trigonal CePuPBr₂ (P3m1)
functional: r²SCAN+rVV10
mean interband ε2 from 800 to 2500 nm: 11